{"compound": "a shorted capacitor of polar (Pca21) Hf0.5Zr0.5O2 (001) between W(110) electrodes", "system": "8 cation planes thick, ordered alloy, bcc W strained to fit the film, abrupt single-domain model, polarization counted from cubic fluorite, with 1/6 O added for each outermost cation at its top interface, polarized away from the top interface, at the interface that the polarization points toward", "method": "r²SCAN+rVV10", "remark": "not checked against measurements", "areal density of Hf(film)–W(electrode) contacts [per nm²]": 15.1, "closest Hf(film)···W(electrode) contact [Å]": 2.84, "⟨d⟩ of Hf(film)–W(electrode) contacts [Å]": 3.30}
{"compound": "IrF6 + Al(C2H5)3 → Ir(C2H5)F5 + Al(C2H5)2F (gas-phase ligand exchange)", "method": "PBE0-D3(BJ)//ωB97X-D3(BJ)", "remark": "not checked against measurements; strong spin-orbit coupling is left out", "transition-state enthalpy at 298 K (relative to the separated reactants, quartet path, step 1 of 2) [kJ/mol]": -230.1}
{"compound": "the gas-phase protolysis NbCl5 + (CH3)2NNH2 → Nb(CH3N(CH3)NH)Cl4 + HCl", "method": "transition-state theory with Eckart tunneling on ωB97M-V//ωB97X-D3(BJ)", "remark": "this method missed its lab check on rates; overstated, as the saddle lies below the reactants", "log10 rate constant (cm3 molecule-1 s-1, 100 °C, high-P limit)": -13.5, "log10 rate constant (cm3 molecule-1 s-1, 200 °C, high-P limit)": -13.9, "log10 rate constant (cm3 molecule-1 s-1, 300 °C, high-P limit)": -14.1, "log10 rate constant (cm3 molecule-1 s-1, 400 °C, high-P limit)": -14.2}
{"compound": "4-layer MoSe2 slab in the AbA CaC AbA BaB configuration", "system": "stacking listed bottom to top, anions in uppercase", "method": "optB86b-vdW", "remark": "not checked against measurements", "distance between neighboring atomic planes at the interface of layers 1 and 2 from the bottom [Å]": 3.168, "distance between neighboring atomic planes at the interface of layers 2 and 3 from the bottom [Å]": 3.169, "distance between neighboring atomic planes at the interface of layers 3 and 4 from the bottom [Å]": 3.172}